First-principles data

When trimethylindium adsorbed on a full inhibitor layer of (dimethylamino)trimethylsilane (bound by SiMe3(NMe2) + H* → SiC3H9* + C2H7N; 2.8 per nm²), less one molecule per cell, on amorphous SiO2 with 4.1 OH per nm² (1.45 nm² cell) is calculated with r²SCAN+rVV10 (remark: not checked against measurements; one patch of a glass that a learned potential made; the slab has a lower form), the molecular adsorption energy (negative if bound) is -0.72 eV.